According to PBEsol ΔSCF on HSE06 geometries, a Si atom (bonded to 1 H at 1.54 Å and 3 Si at 2.35 to 2.37 Å; bonded to the added H; 1.5 Å into the Si0.75Ge0.25 from the interface) at interstitial H (charge -1; 0.5 Å into the Si0.75Ge0.25 from the interface) in a stack of SiO2/strained-Si0.75Ge0.25(001) (in-plane lattice constant of Si) (remark: atoms' shifts narrowly missed their lab check; one small model of the interface; the alloy is an ordered stand-in; the frozen core made Si's shifts 12% too large in test molecules) has a core-level Si 2p binding-energy shift (relative to the mean line inside the Si0.75Ge0.25 without the defect) of -0.47 eV, an initial-state part of the Si 2p shift (relative to the mean line inside the Si0.75Ge0.25 without the defect) of -0.71 eV and a final-state (screening) part of the Si 2p shift (relative to the mean line inside the Si0.75Ge0.25 without the defect) of 0.24 eV.
At the r2SCAN ΔSCF on HSE06 geometries level, a Si atom (bonded to 3 Si at 2.35 to 2.42 Å; 2.0 Å from the defect's centre; 3.9 Å into the Si from the interface) at a Si vacancy (charge 0; 4.8 Å into the Si from the interface) in a stack of SiO2/Si(001) (model 3) (remark: atoms' shifts narrowly missed their lab check; one small model of the interface; the frozen core made Si's shifts 12% too large in test molecules) shows a core-level Si 2p binding-energy shift (relative to the same atom without the defect) of 0.33 eV.
At the PBEsol ΔSCF on r2SCAN geometries level, a silicon-on-nitrogen antisite defect complexed with a nitrogen monovacancy in beta-trisilicon tetranitride (charge 0, on the N site with 3 Si at 1.73 Å and the N site with 3 Si at 1.73 to 1.74 Å, atom: Si with 4 Si at 2.14 to 2.33 Å, part of the defect) (remark: such values missed their lab check; the frozen core may make Si's shifts 10 to 20% too large) shows a core-level Si 2p binding-energy shift (relative to the perfect crystal) of -3.63 eV.
At the HSE06 ΔSCF on r2SCAN geometries level, N on Si's site in zinc-blende SiGe in F-43m (an ordered alloy, charge -1, atom: Si with 4 Ge at 2.39 to 2.40 Å, 4.6 Å from the defect) (remark: such values missed their lab check; metastable, as the same atoms form a lower defect; one k-point can split like atoms by about 0.3 eV; the frozen core may make Si's shifts 10 to 20% too large) shows a core-level Si 2p binding-energy shift (relative to the perfect crystal) of -0.54 eV.